Simulation summary

Formula	Space group	Case	Method	Energy relative to the unstrained cell [meV/atom]	Mean in-plane stress, positive in tension [GPa]
Ag₂Al₂SeS₃	C2, no. 5	-1.5% biaxial strain parallel to (001)	MACE-MPA-0 (machine-learned potential)	2.135	-1.010
ZrGeSi₂O₈	I-4, no. 82	+0.75% biaxial strain parallel to (001)	DFT-PBEsol	1.360	3.321